Within r2SCAN+rVV10, RuInGa2 [P4_2/mnm, No. 136] is found to have a magnetic moment of 0.00 μB/atom.